{"compound": "V_O with added H near the a-La₂O₃/a-SiO₂ interface", "system": "z = 0.5 Å into amorphous La₂O₃, with z = 0 at interface 1", "method": "r2SCAN meta-GGA", "remark": "one site in one model; a metastable level in HSE06; the glass itself may hold the carrier; the passivant doesn't stay bonded at the defect; includes a wider rearrangement of the stack; an unsure charge correction; the same calculation in HSE06 missed its lab check", "transition level above valence band of amorphous La2O3 (+2/+1) [eV]": 0.89}
{"compound": "hydrogen interstitial close to the amorphous La₂O₃/amorphous HfO₂ interface", "system": "depth of 5.2 Å in amorphous HfO₂ from interface 1, 1 O neighbor(s) in charge state +1, 3 Hf neighbor(s) in charge state -1", "method": "HISS", "remark": "one site in one model; a metastable level in HSE06; the H stays a proton, with its electrons on the stack's own atoms; the same calculation in HSE06 missed its lab check", "transition level above valence band of amorphous La2O3 (0/-1) [eV]": 1.55}